DFT results

cobalt substitution for titanium at the Ti₅Si₃(0001)/Si(111) interface, 1.95×10¹⁴ per cm² / DFT-HSE06 (remark: another sort of site lies lower; a nearly equal site gives another shift; the contact is strongly strained; an idealized interface; the same calculation in r2SCAN failed its lab check) / relative energy of the interface interstitial (main interface site as zero): -0.46 eV / relative energy when substituting for Ti in the first Ti₅Si₃ atomic layer (main interface site = 0): 0.00 eV
scandium substitution for nickel at the NiSi(100)/Si(111) interface, 1.3×10¹⁴ per cm² / DFT-HSE06 (remark: another sort of site lies lower; the contact is strongly strained; an idealized interface; the same calculation in r2SCAN failed its lab check) / energy at the Si site in the second atomic layer of NiSi relative to the main interface site: -0.77 eV / energy on the Ni site in the fourth atomic layer of NiSi relative to the main interface site: 0.00 eV / energy change on moving the impurity from the main interface site to the Ni site in the bulk of NiSi: 1.28 eV
Bi substituting for Si at the C54-TiSi₂(010)/Si(001) interface, 1.35×10¹⁴ per cm² / DFT-r2SCAN (remark: the contact is strongly strained; an idealized interface; this method failed its lab check) / substitutional impurity energy in the bulk of the silicon, referenced to the principal interfacial site: 1.14 eV / E(Si site, 7th Si atomic layer) − E(main interface site): 1.02 eV / relative energy (Si site in the 3rd Si atomic layer vs. main interface site): 0.22 eV / energy for Si-site substitution in the second atomic layer of Si with respect to the main interfacial site: 0.00 eV / energy difference ΔE for Si-site substitution in the first Si atomic layer, measured from the main interface site: 0.36 eV / energy change on moving the impurity from the main interface site to a substitutional Si site in the second atomic plane of C54-TiSi₂: 0.28 eV
gallium replacing silicon at the interface between NiSi(001) and Si(001), 1.12×10¹⁴ per cm² / DFT-r2SCAN (remark: the contact is strongly strained; an idealized interface; this method failed its lab check) / substitutional impurity energy in the bulk of the silicon, referenced to the principal interfacial site: 1.00 eV / E(Si site, 7th Si atomic layer) − E(main interface site): 0.94 eV / relative energy (Si site in the 3rd Si atomic layer vs. main interface site): 0.60 eV / energy difference ΔE for Si-site substitution in the first Si atomic layer, measured from the main interface site: 0.19 eV / energy at the Si site in the second atomic layer of NiSi relative to the main interface site: 0.00 eV / energy change on moving the impurity from the main interface site to the Si site in the bulk of NiSi: 0.33 eV
tin replacing silicon at the interface between NiSi(001) and Si(001), 1.12×10¹⁴ per cm² / DFT-r2SCAN (remark: the contact is strongly strained; an idealized interface; this method failed its lab check) / substitutional impurity energy in the bulk of the silicon, referenced to the principal interfacial site: 0.68 eV / E(Si site, 7th Si atomic layer) − E(main interface site): 0.62 eV / relative energy (Si site in the 3rd Si atomic layer vs. main interface site): 0.37 eV / energy for Si-site substitution in the second atomic layer of Si with respect to the main interfacial site: 0.14 eV / energy difference ΔE for Si-site substitution in the first Si atomic layer, measured from the main interface site: 0.00 eV / energy at the Si site in the second atomic layer of NiSi relative to the main interface site: 0.12 eV
Sb in place of Ge or Si at the interface of CoSi2(001) on Si0.5Ge0.5(001), 1.62×10¹⁴ per cm² / DFT-HSE06 (remark: a nearly equal site gives another shift; the contact is strongly strained; an idealized interface; the same calculation in r2SCAN failed its lab check) / energy change on moving the impurity from the main interface site to the Ge site in the bulk of Si₀.₅Ge₀.₅: 0.66 eV / site energy for Si-site substitution in the third atomic plane of Si₀.₅Ge₀.₅ (referenced to the main interfacial site): 0.24 eV / relative energy when substituting for Ge in the first Si₀.₅Ge₀.₅ atomic layer (main interface site = 0): 0.00 eV / relative energy when substituting for Si in the first CoSi₂ atomic layer (main interface site = 0): 0.04 eV / energy change on moving the impurity from the main interface site to the Si site in the bulk of CoSi₂: 0.54 eV
HfSi₂(010)/Si(001) contact with Sb dopant atoms on interfacial Si sites, 1.69×10¹⁴ per cm² / DFT-r2SCAN (remark: the contact is strongly strained; an idealized interface; this method failed its lab check) / site energy for Si-site substitution in the third atomic plane of HfSi₂ (referenced to the main interfacial site): 0.23 eV / energy change on moving the impurity from the main interface site to the Si site in the bulk of HfSi₂: -0.14 eV
H as an interstitial at the interface of CoSi2(001) on Si(001), sevenfold, 1.69×10¹⁴ per cm² / DFT-r2SCAN (remark: the contact is strongly strained; an idealized interface; this method failed its lab check) / E(interstitial in Si interior) − E(main interface site): 1.91 eV / relative energy of the interface interstitial (main interface site as zero): 0.00 eV / energy difference, bulk interstitial in CoSi₂ minus principal interface site: 0.99 eV
PdSi(001)/Si(111) contact with C dopant atoms on interfacial Si sites, 1.3×10¹⁴ per cm² / DFT-r2SCAN (remark: another sort of site lies lower; an idealized interface; this method failed its lab check) / energy change on moving the impurity from the main interface site to the Si site in the bulk of PdSi: 1.93 eV / energy change on moving the impurity from the main interface site to the Pd site in the bulk of PdSi: 1.23 eV
nitrogen replacing silicon at the interface between NiSi(001) and Si(001), 1.12×10¹⁴ per cm² / DFT-HSE06 (remark: another sort of site lies lower; a nearly equal site gives another shift; the contact is strongly strained; this method puts another site lower; an idealized interface; the same calculation in r2SCAN failed its lab check) / relative energy (Si site in the 3rd Si atomic layer vs. main interface site): 1.16 eV / relative energy of the interface interstitial (main interface site as zero): -0.41 eV / energy difference ΔE for Si-site substitution in the first Si atomic layer, measured from the main interface site: -0.10 eV / energy change on moving the impurity from the main interface site to the Si site in the bulk of NiSi: 4.42 eV
hafnium substitution for nickel at the NiSi(100)/Si(111) interface, 1.3×10¹⁴ per cm² / DFT-r2SCAN (remark: another sort of site lies lower; the contact is strongly strained; an idealized interface; this method failed its lab check) / energy change on moving the impurity from the main interface site to the Si site in the bulk of NiSi: 0.64 eV
NiSi(001)/Si(001) junction with La replacing Ni at the interface, 1.12×10¹⁴ per cm² / DFT-r2SCAN (remark: another sort of site lies lower; the contact is strongly strained; an idealized interface; this method failed its lab check) / substitutional impurity energy in the bulk of the silicon, referenced to the principal interfacial site: 4.13 eV / relative energy of the interface interstitial (main interface site as zero): -0.39 eV / relative defect energy of X_Ni in the interface, referred to the main interface site: 0.00 eV / energy at the Si site in the second atomic layer of NiSi relative to the main interface site: -0.32 eV / energy on the Ni site in the fourth atomic layer of NiSi relative to the main interface site: 0.39 eV / energy change on moving the impurity from the main interface site to the Ni site in the bulk of NiSi: 3.94 eV
iron in an interstitial site at the Si(001)/SiO₂ interface, graded-interface model, 1.69×10¹⁴ per cm² / DFT-HSE06 (remark: energies inside the insulator are largely the cost of charging the slab; an idealized interface; this method failed its lab check) / E(interstitial in Si interior) − E(main interface site): -0.23 eV / relative energy of the interface interstitial (main interface site as zero): 0.00 eV
Ge/Si(110) heterojunction with In on an interfacial Ge or Si site, 1.59×10¹⁴ per cm² / DFT-r2SCAN / substitutional impurity energy in the bulk of the silicon, referenced to the principal interfacial site: 0.40 eV / energy change on moving the impurity from the main interface site to a lattice site in the fifth silicon atomic layer: 0.39 eV / relative energy (Si site in the 3rd Si atomic layer vs. main interface site): 0.34 eV / energy for Si-site substitution in the second atomic layer of Si with respect to the main interfacial site: 0.33 eV / energy difference ΔE for Si-site substitution in the first Si atomic layer, measured from the main interface site: 0.23 eV / energy difference ΔE for Ge-site substitution in the first Ge atomic layer, measured from the main interface site: 0.07 eV
NiGe(212)/Ge(001) contact with P dopant atoms on interfacial Ge sites, 1.55×10¹⁴ per cm² / DFT-r2SCAN (remark: the contact is strongly strained; an idealized interface; this method failed its lab check) / energy change on moving the impurity from the main interface site to the Ge site in the bulk of NiGe: 0.23 eV
substitutional Pt on the Ti site at the Ti₃SiC₂(0001)/4H-SiC(0001) interface, 3.05×10¹⁴ per cm² / DFT-HSE06 (remark: an idealized interface; the same calculation in r2SCAN failed its lab check on Si and Ge) / relative energy when substituting for Ti in the first Ti₃SiC₂ atomic layer (main interface site = 0): 0.00 eV / energy change on moving the impurity from the main interface site to the Ti site in the bulk of Ti₃SiC₂: -0.29 eV